Calculated properties

crystal & symmetry & system & theory & remark & calculated electronic band gap [eV] & experimental value \\
\hline
VPd & P4/nmm & on the lattice of TaPd & HSE06 & - & 0.00 & - \\
Ga3PAsSb & Cm & - & evGW0@r2SCAN & - & 1.44 & - \\
CsRb₃O₄ & C2 & - & HSE06 & - & 3.56 & - \\
CsKWO2F4 & Cm & +3% biaxial strain in the (001) plane, other dimensions held & RS-DDH & - & 7.09 & - \\
SrSi2-type BaSi₂ & - & +1.5% uniaxial deformation along [001] & evGW0@r2SCAN & doubtful & 0.28 & unstrained BaSi2 (orthorhombic BaSi2 type, Pnma): band gap 1.3 eV (300 K, indirect) \\
RbLiSO₄ & F4̄3m & - & B1WC & - & 6.74 & - \\
LaTiNiAs2 & I-4m2 & - & SCAN & - & 0.00 & - \\
WSi₃C₄ & Amm2 & (001) biaxial strain, ε = -1.5% & r2SCAN & - & 0.00 & - \\
SrCaBi₂B₂S₈ & Cm & - & PBE0 & - & 3.48 & - \\
ZrMo₂SiC₄ & P3m1 & +1% biaxial (101̄0) strain at constant perpendicular cell length & r2SCAN & - & 0.00 & - \\
Ba₂SeH₂ & P3̄m1 & under an applied pressure of 2 GPa & r2SCAN+D4 & - & 2.31 & - \\
K₂WOCl₅ & I4mm & - & HSE06 & - & 0.00 & - \\